Computed values

[r2SCAN+rVV10 on rescaled r2SCAN geometries] tetragonal TiAl (P4/mmm), Cl bound to the Al vacancy, Cl with 4 Ti and 4 Al neighbors, including Al vacancy formation, chemical potentials from gaseous Cl2 for Cl and the pure element for Al (remark: not checked against measurements; run without spin, though r2SCAN would give the crystal moments): solution energy E_sol excluding zero-point energy = 1.53 eV, dissolution energy with r2SCAN zero-point correction = 1.55 eV
[PBEsol on rescaled r2SCAN geometries] cubic AuAl2 (Fm-3m), B bound to the Al vacancy, B coordinated by 7 Al + 1 Au, with an Au_Al antisite, including the vacancy formation energy, μ_B from α-rhombohedral B, μ_Al of elemental Al (remark: not checked against measurements): solution energy E_sol excluding zero-point energy = 2.35 eV
[r2SCAN] tetragonal Ta4N3 (I4/mmm), substitutional Be on the N site (Be_{N}), rocksalt superstructure with ordered vacancies, minimum over the inequivalent sites (remark: not checked against measurements; the ideal crystal is unstable in this method): E_sol(Be) vs. bulk Be and N2 = 3.86 eV
[optB86b-vdW on r2SCAN geometries] RuTi (Pm-3m), Li on Ru's site, rich limits set by the pure elements or spontaneous vacancies, ignoring other compounds (remark: not checked against measurements): solution energy of Li under Ru-rich conditions, relative to bulk Li = 1.88 eV, solution energy of Li under Ti-rich conditions, relative to bulk Li = 0.35 eV
[RPBE on r2SCAN geometries] tetragonal MoSi2 (I4/mmm), substitutional Os on the Si site (Os_{Si}) (remark: not checked against measurements; may not be converged with the cell's size): dissolution energy of Os with elemental bulk Os and Si as reference states = 3.77 eV
[RPBE on r2SCAN geometries] hexagonal NbN (P-6m2), substitutional Ti on the Nb site (Ti_{Nb}) (remark: not checked against measurements): dissolution energy of Ti with elemental bulk Ti and Nb as reference states = -0.56 eV
[r2SCAN] Ta2C (P-3m1), Bi on C's site (remark: not checked against measurements): solution energy of Bi relative to bulk Bi and diamond = 11.39 eV
[RPBE on rescaled r2SCAN geometries] cubic TiC (Fm-3m), O interstitial (O_{i}), lowest-energy site, O kicks out C and occupies its site, O coordinated by 6 Ti and 1 C, host C displaced off-lattice, O referenced to gas-phase O2 (remark: not checked against measurements): solution energy E_sol excluding zero-point energy = -0.76 eV, dissolution energy with r2SCAN zero-point correction = -0.73 eV
[r2SCAN on r2SCAN+rVV10 geometries] a-In2O3, one He atom, at the minimum-energy site of one simulation cell, centre 2.16 Å from the closest atom of the guest-free glass, closest contact He···O = 2.27 Å (remark: not checked against measurements; a learned potential made the glass): solution energy E_sol (gas-phase reference, negative = bound) = 0.51 eV
[PBE0-D3(BJ) on r2SCAN+rVV10 geometries] a-TiSi2O6, one He atom, at the minimum-energy site of one simulation cell, centre 2.76 Å from the closest atom of the guest-free glass, closest contact He···O = 2.84 Å (remark: not checked against measurements; a learned potential made the glass; bonds of the glass change; counted from a lower form of the glass): solution energy E_sol (gas-phase reference, negative = bound) = -0.04 eV
[optB86b-vdW on r2SCAN geometries] cubic WN (Pm-3m), substitutional Fe on the N site (Fe_{N}) (remark: not checked against measurements): E_sol(Fe) vs. bulk Fe and N2 = 2.70 eV
[HSE06 on r2SCAN geometries] interstitial Ga in amorphous La2Si2O7, q = +3, EF = Eg/2 above the VBM, average of the lowest-energy sites of all cells (remark: not checked against measurements; a learned potential made the glass): solution energy referenced to the isolated Ga atom = -3.51 eV
[PBEsol on r2SCAN geometries] hexagonal Ti3SiC2 (P63/mmc), substitutional Mo on the Ti site (Mo_{Ti}), lowest-energy inequivalent site (remark: not checked against measurements): dissolution energy of Mo with elemental bulk Mo and Ti as reference states = 1.01 eV
[optB86b-vdW on r2SCAN geometries] IrO2 (P42/mnm), Sn on Ir's site (remark: not checked against measurements): dissolution energy of Sn with elemental bulk Sn and Ir as reference states = -1.92 eV
[PBE0-D3(BJ) on r2SCAN+rVV10 geometries] a-WO3, one He atom, at the minimum-energy site of one simulation cell, centre 3.51 Å from the closest atom of the guest-free glass, closest contact He···O = 3.50 Å (remark: not checked against measurements; a learned potential made the glass; its cells are open ones, with large voids): solution energy E_sol (gas-phase reference, negative = bound) = -0.04 eV
[PBEsol on r2SCAN geometries] hexagonal Ta5N6 (P63/mcm), Y interstitial (Y_{i}) (remark: not checked against measurements): E_sol(Y) vs. bulk Y = -0.27 eV
[PBEsol on r2SCAN geometries] cubic HfN (Fm-3m), substitutional Ge on the N site (Ge_{N}), chemical potentials bounded by the elemental phases or spontaneous vacancy formation, competing compounds not considered (remark: not checked against measurements): solution energy of Ge under Hf-rich conditions, relative to bulk Ge = 2.95 eV, solution energy of Ge under N-rich conditions, relative to bulk Ge = 4.85 eV
[RPBE on r2SCAN geometries] trigonal V2N (P-31m), substitutional Be on the N site (Be_{N}), lowest-energy inequivalent site (remark: not checked against measurements): E_sol(Be) vs. bulk Be and N2 = 3.96 eV
[optB86b-vdW on r2SCAN geometries] Zr (P63/mmc), Pt on Zr's site (remark: not checked against measurements): E_sol(Pt) vs. bulk Pt = -1.30 eV
[r2SCAN] an extra In atom in amorphous Ta75Si25, relaxed from the largest voids, mean over sites (remark: not checked against measurements; a learned potential made the glass): solution energy with bulk indium as the reference state = 2.59 eV
[optB86b-vdW on r2SCAN geometries] tetragonal NbAl3 (I4/mmm), substitutional Au on the Nb site (Au_{Nb}) (remark: not checked against measurements): dissolution energy of Au with elemental bulk Au and Nb as reference states = 1.83 eV
[r2SCAN] hexagonal TaN (P-62m), substitutional Al on the N site (Al_{N}) (remark: not checked against measurements; may not be converged with the cell's size): E_sol(Al) vs. bulk Al and N2 = 9.14 eV
[PBEsol on r2SCAN geometries] TaB2 (P6/mmm), interstitial Ag (remark: not checked against measurements; it pushes an atom of B off its site): E_sol(Ag) vs. bulk Ag = 9.44 eV
[r2SCAN] cubic RhAl (Pm-3m), Br bound to the Al vacancy, Br coordination: 8 Rh + 6 Al, vacancy E_f included, Br ref.: HBr with H2 evolved, Al ref.: pure element (remark: not checked against measurements): solution energy E_sol excluding zero-point energy = 6.33 eV, ZPE-corrected solution energy = 6.32 eV
[PBEsol on rescaled r2SCAN geometries] cubic Mo3Si (Pm-3n), S bound to the Mo vacancy, S with 6 Mo and 3 Si neighbors, incl. Mo vacancy formation, μ_S from H2S with H2 as product, μ_Mo from pure Mo (remark: not checked against measurements): solution energy E_sol excluding zero-point energy = 1.94 eV, dissolution energy with r2SCAN zero-point correction = 1.85 eV
[r2SCAN] tetragonal Nb4N3 (I4/mmm), substitutional Na on the Nb site (Na_{Nb}), lowest-energy inequivalent site, rich limits bounded by the elemental phases or spontaneous vacancy formation, competing compounds not considered (remark: not checked against measurements): solution energy of Na under Nb-rich conditions, relative to bulk Na = 1.19 eV, solution energy of Na under N-rich conditions, relative to bulk Na = -0.44 eV
[HSE06 on r2SCAN geometries] an extra Ir atom in amorphous Y2O3, charge +3, Fermi level at mid-gap, mean over cells' lowest sites (remark: not checked against measurements; a learned potential made the glass; the glass settled further in some cells): solution energy referenced to the isolated Ir atom = -4.27 eV
[r2SCAN] cubic CoSi2 (Fm-3m), Nb interstitial (Nb_{i}) (remark: not checked against measurements): E_sol(Nb) vs. bulk Nb = 0.21 eV
[PBEsol on r2SCAN geometries] WC (P-6m2), Ge on C's site (remark: not checked against measurements): solution energy of Ge relative to bulk Ge and diamond = 4.61 eV
[RPBE on r2SCAN geometries] hexagonal NbB2 (P6/mmm), substitutional Ge on the Nb site (Ge_{Nb}) (remark: not checked against measurements): dissolution energy of Ge with elemental bulk Ge and Nb as reference states = 4.94 eV
[r2SCAN] TiB2 (P6/mmm), Sc on Ti's site (remark: not checked against measurements; may not be converged with the cell's size): dissolution energy of Sc with elemental bulk Sc and Ti as reference states = 0.58 eV
[r2SCAN+rVV10 on rescaled r2SCAN geometries] cubic Ta (Im-3m), B interstitial (B_{i}), minimum-energy position, CN = 6 (B–Ta), via dissociation of B2H6 into dissolved B and free H2 (remark: the same calculation in r2SCAN missed its lab check on heats of solution): solution energy E_sol excluding zero-point energy = -0.02 eV, dissolution energy with r2SCAN zero-point correction = -0.34 eV